crystal  space group  theory  pressure coefficient of the band gap dE_g/dP [meV/GPa]  computed ∂E_g/∂(ln V) [eV]  computed dE_g^dir/d ln V [eV]  B [GPa]
SrCuN  Pnma, #62  r2SCAN meta-GGA  -15.1  1.12  1.12  73.8